Mg3HfMn2N6 (space group C2/m, monoclinic) was studied in PBEsol (remark: not the ground state), where its K_0 equals 207 GPa.